Simulation summary

Al₈SbAs₇ (F4̄3m, no. 216), substitutional B on the Sb site (B_Sb), atomically ordered alloy by HSE06 -> d_min(B–Al), q = 0 2.11 angstrom, B displacement from the ideal lattice site, charge state 0 0.10 angstrom, d_min(B–Al), q = -1 2.10 angstrom, B displacement from the ideal lattice site, charge state -1 0.08 angstrom, d_min(B–Al), q = -2 2.07 angstrom, B displacement from the ideal lattice site, charge state -2 0.02 angstrom